Simulation summary

Formula  Space group  Case  Theory  Remark  Result
MgAgCu2  I4/mmm  (100) surface, 5.8 Å film  HSE06  -  density of states within about 0.2 eV of the Fermi level 0.294 states/eV per atom
Si  #12  V_Si× (site 2 of 3), cell size N_atoms = 54  PBEsol  doubtful  net spin moment of the cell 0.249 μB; largest spin moment on one atom 0.050 μB
YPtAg(010)  #63  thickness t = 14.3 Å  HSE06  -  theoretical band gap 0.0 eV
Magnéli phase Ti₈O₁₅  -  F_O (site 14 of 15), substituted fraction x = 1/30  PBEsol  -  density of states within about 0.4 eV of the Fermi level 0.532 states/eV per atom; spin polarisation near the Fermi level 10.98 %; net spin moment of the cell 1.566 μB; largest spin moment on one atom 0.203 μB
Mg₂CdHgSe₄(010)  #8  thickness t = 4.3 Å  HSE06  -  ionization energy 6.5 eV
AlB3P2As2  P3m1  (11-20) surface, 6.7 Å film  r²SCAN  -  theoretical smallest direct gap 1.195 eV
Ti6CON  P42nm  -  optB86b-vdW  -  theoretical band gap 0.0 eV
MgHf4InN2  P-6m2  neutral Hf-on-In antisite, 32-atom cell, from the pure elements  MS1  doubtful: it includes the strain energy of another functional's geometry  defect formation energy 0.8 eV
Mn₃V₂PtC₂  #8  -  r²SCAN  doubtful  density 8.991 g/cm³; mean distance to the nearest neighbour 2.143 Å; lattice constant a 12.47 Å; lattice constant b 2.970 Å; lattice constant c 5.359 Å; β of the conventional cell 115.4 °
Mg₂TaN₃(110)  #15  thickness t = 9.9 Å  SevenNet-0 (machine-learned potential)  -  surface energy 1.3 J/m2
IrCo₇Ni₂  #12  -  PBEsol  -  density of states within about 0.2 eV of the Fermi level 1.203 states/eV per atom; spin polarisation near the Fermi level -56.48 %; shear modulus (Hill average) 118.0 GPa; Young's modulus (Hill average) 305.2 GPa; largest spin moment on one atom 1.773 μB; Poisson's ratio (Hill average) 0.293
ZrTiSe₂Te₂  #6  two-dimensional (2D) nanosheet, 1 ML  r²SCAN  -  work function 5.1 eV
Fe3Co5  P4mm  -  PBEsol+DMFT  -  largest lasting moment of a d shell in the paramagnet 2.353 μB; largest instantaneous moment of a d shell 2.646 μB
Ta₂Nb₂Ru(001)  #139  thickness t = 16.3 Å  r²SCAN  -  theoretical band gap 0.0 eV
infinite-layer CaCuO₂  -  -  PET-OMAD-S (machine-learned potential)  -  elastic constant C44 34.64 GPa; Poisson's ratio (Hill average) 0.288; longitudinal speed of sound in a polycrystal 6.639 km/s; transverse speed of sound in a polycrystal 3.625 km/s; elastic Debye temperature 533.5 K
Pt8Ag  I4/mmm  neutral Pt vacancy (next to 2 Ag and 8 Pt), 27-atom cell, Pt-rich  PBEsol  -  defect formation energy 1.1 eV
NaLuRuH₆  #216  V_Na×, cell size N_atoms = 36  r²SCAN  -  net spin moment of the cell 1 μB; largest spin moment on one atom 0.222 μB
Cr4Fe8Al3Ga  P-43m  -  PBEsol  doubtful  theoretical band gap 0.0 eV
ordered Sn₀.₂Si₀.₈  #15  P_Si (site 2 of 4), substituted fraction x = 1/24  HSE06  -  theoretical widest gap near the Fermi level 0.425 eV; theoretical gap between filled and empty levels 0.000 eV
MgPt₂Al(100)  #139  thickness t = 8.2 Å  HSE06  -  density of states within about 0.2 eV of the Fermi level 0.292 states/eV per atom
La₂Ir₂O₇  #227  -  vdW-DF-C09  -  density of states within about 0.4 eV of the Fermi level 0.413 states/eV per atom
BaCo₂F₆(11-20)  #162  thickness t = 8.0 Å  HISS  -  ionization energy 8.0 eV
HfVF₆  #225  Nb_V, substituted fraction x = 1/4  r2SCAN+rVV10  -  substitution energy 2.7 eV
Sc₅Si₂Sb  #69  Lu_Sc (4-fold site), substituted fraction x = 1/20  r²SCAN  -  substitution energy 0.3 eV
CoPtSe4  P2/m  sheet, 1 layer  optPBE-vdW  -  density of states within about 0.2 eV of the Fermi level 0.876 states/eV per atom
YAuAgAl(110)  #216  thickness t = 7.1 Å  r²SCAN  -  surface energy 1.0 J/m2
Ca₂Pd₅PtAl₄  #65  -  SevenNet-0 (machine-learned potential)  doubtful: the cell and its end members may not have kept one structure  energy of mixing from CaPt3Al2 and CaPd3Al2 in the P6/mmm structure -4.942 meV/atom
RuPt4NiGe4  Amm2  neutral Ge vacancy (next to 1 Ni and 6 Pt), 30-atom cell, from the pure elements  r²SCAN  -  defect formation energy 2.2 eV
YNiCuSi₂(100)  #119  thickness t = 9.8 Å  r2SCAN+rVV10  -  work function 4.4 eV
V₄MoCr₃  #47  v_V× (next to 4 Cr and 4 Mo), 32-atom host supercell, chemical potentials taken from the elemental phases  r²SCAN  -  defect formation energy 3.6 eV
Ca₆Mg₂O  #225  -  r²SCAN  -  density of states within about 0.4 eV of the Fermi level 0.745 states/eV per atom
MgLa3In12  P4/mmm  Sr substituting for La (site 1 of 2), 1 in 6  HSE06  -  substitution energy 1.1 eV